Computed values

With r²SCAN+rVV10, we obtain for isolated Y atom on a suspended pristine 1H-WS₂ monolayer (at the top of the penetration barrier) a deformation energy of the sheet of 9.67 eV. Calculations on MoOBr₃* on the Si-terminated hexagonal MoSi₂(101̄1) surface with detailed balance with unit sticking on optB88-vdW//rev-vdW-DF2 (remark: the same calculation in rev-vdW-DF2 missed its lab check on binding energies; the surface itself rearranges; some starts fell apart, so it may be short-lived) yield a log10 of the desorption rate constant in s⁻¹ (200 °C) of -16.1, a log10 of the desorption rate constant in s⁻¹ (300 °C) of -10.0 and a log10 of the desorption rate constant in s⁻¹ (400 °C) of -5.7. Calculations on gaseous SiF3Cl (name: chlorotrifluorosilane) with B2GP-PLYP-D3(BJ)//ωB97X-D3(BJ) yield a vertical ionization energy of 13.28 eV, an adiabatic ionization energy of 12.54 eV and an adiabatic electron affinity of 0.07 eV. With transition-state theory on HSE06-D3(BJ)//r²SCAN+rVV10, we obtain for FC6H4NH2 adsorbed on amorphous HfO2 with 6.7 OH per nm² (1.19 nm² cell) (remark: not checked against measurements; one patch of a glass that a learned potential made) a Arrhenius activation energy of molecular desorption (250 °C) of 1.42 eV, a log10 of the rate constant of molecular desorption in s⁻¹ (150 °C) of 1.5, a log10 of the rate constant of molecular desorption in s⁻¹ (250 °C) of 4.8, a log10 of the rate constant of molecular desorption in s⁻¹ (350 °C) of 6.9 and a log10 of the rate constant of molecular desorption in s⁻¹ (450 °C) of 8.5. Calculations on the reaction Al(CH3)2F* → Al(CH3)2* + F* on Al-terminated Al3Ta(110) with r²SCAN+rVV10//rev-vdW-DF2 (remark: the same calculation in rev-vdW-DF2 missed its lab check; the top lies below the separated reactants or products) yield an activation barrier from the adsorbed reactant of 0.74 eV and an energy of the transition state relative to the gas-phase reactant of -1.09 eV. Calculations on magnesium-doped Hf₀.₅Zr₀.₅O₂ in the polar Pca2_1 phase, Mg on 3.12% of cation sites with compensating V_O on 1.56% of O sites (coherent with the (001) plane of the polar phase at +2% biaxial strain, in its own most stable orientation, one SQS supercell (Zr₁₆Hf₁₅MgO₆₃)) with r²SCAN+rVV10 yield a mean Bader charge of Mg of 1.77 e, a mean Bader charge of Hf of 2.73 e, a mean Bader charge of Zr of 2.69 e and a mean Bader charge of O of -1.36 e. With PBEsol + Boltzmann transport with a constant mean free path, we obtain for Pu2C3-type C₃Y₂ (r2SCAN lattice parameters and atomic positions) (remark: not checked against measurements) a transverse orbital magnetoresistance Δρ/ρ (averaged over three axes, with field times mean free path at 100 T nm) of 3.5 %, a transverse orbital magnetoresistance Δρ/ρ (averaged over three axes, with field times mean free path at 1000 T nm) of 96 %, a longitudinal orbital magnetoresistance Δρ/ρ (averaged over three axes, with field times mean free path at 100 T nm) of 1.3 % and a longitudinal orbital magnetoresistance Δρ/ρ (averaged over three axes, with field times mean free path at 1000 T nm) of 13 %. Calculations on C on the As site in cubic AsB (F4̄3m) (charge -1, atom: B with 1 C at 1.73 Å and 3 As at 2.14 Å, 1.7 Å from the defect) with HSE06 ΔSCF on r²SCAN geometries (remark: such values missed their lab check, which had only other elements) yield a core-level B 1s binding-energy shift (relative to the perfect crystal) of -0.11 eV. Calculations on parallel bilayer GaS (lower)/HfS₂ (upper) under interlayer sliding (initial stacking AbbA BcA, final stacking AbbA CaB) (stacking notation starts at the bottom, capitals mark anions, common in-plane lattice imposed on the layers) with rev-vdW-DF2 (remark: not checked against measurements) yield a lattice constant of 3.608 Å, a change in the electrostatic potential step (vacuum above minus below) of 67.3 mV and a switchable 2D polarization (half the magnitude of the change in the vertical dipole per area) of 0.298 pC/m. With LAK on r²SCAN geometries, we obtain for an O atom (bonded to 1 In and 2 Ga at 1.90 to 2.06 Å) in non-crystalline In-Ga oxide of metal composition In:Ga = 1:2 (non-defective cell, melt-quench realization 1) (remark: such values missed their lab check; a learned potential made the glass) a quadrupole coupling C_Q of ¹⁷O of 4.97 MHz. Calculations on F bound to a monovacancy in Co (Fm3̄m) (FM, F coordinated by 9 Co, including the vacancy formation energy, relative to F₂ gas) with PBEsol on rescaled RPBE geometries (remark: not checked against measurements) yield a solution energy (without zero-point energy) of 0.85 eV and a solution energy (with zero-point energy from RPBE) of 0.85 eV. Calculations on the reaction 1/2 O2(g) → O(surface) on initially bare NiAl(110), after adsorbing 13.0 O per nm² (0.92 nm² cell) with r²SCAN+rVV10 (remark: this method missed its lab check; a rebuilt layer, which a real surface needn't reach; r2SCAN+rVV10's magnetism here may be an artefact) yield a mean reaction energy (from zero up to this coverage) of -4.04 eV and a mean reaction energy (from 8.7 per nm² up to this coverage) of -4.48 eV. With r²SCAN+rVV10//rev-vdW-DF2, we obtain for the reaction PF3* → PF2* + F* on Si-terminated Mo3Si(110) (remark: not checked against measurements) a reaction energy (each species adsorbed separately) of -0.01 eV. With RPBE, we obtain for Ni_Al substitutional defect at the coincidence-site interface of NiAl(110) and Ta-terminated WC-structured TaN(0001) (interface supercell with 13:20 surface cells, twist 16.1°, TaN strain components 1.5% and -0.6%, 1 antisite atom per 1.51 nm²) (remark: the same calculation in r2SCAN missed its lab check; an idealized interface, with no sites tried inside the TaN; the conductor would break within itself first) a Rice-Wang change in the work of separation per antisite atom (negative if embrittling) (antisite atom on the TaN fracture surface) of 1.46 eV. With PBEsol on HSE06 geometries, we obtain for Fe on Si's site in Si2N2O (Cmc21) (charge 0, spin 2, about C1 symmetry, nucleus: Fe with 1 O at 1.77 Å and 3 N at 1.81 to 1.88 Å, part of the defect and with the most spin) (remark: transition-metal guests' couplings missed their lab check; the orbital term is left out, and may be large) an isotropic ⁵⁷Fe hyperfine coupling a of -11.7 MHz and an axial ⁵⁷Fe hyperfine coupling b (A∥ = a + 2b) of 2.74 MHz. Calculations on an N atom (bonded to O, and to 3 Mo of the surface) of intact adsorbed NO on Mo(110), with half a layer of O in threefold hollows (2×1) (coverage 0.89 per nm²) with RPBE ΔSCF on r²SCAN+rVV10 geometries (remark: not checked against measurements; a bond of the surface opens) yield a core-level N 1s binding-energy shift (relative to N bonded to 3 H in gaseous NH3, after adding the adsorbate-free surface's work function) of -2.32 eV.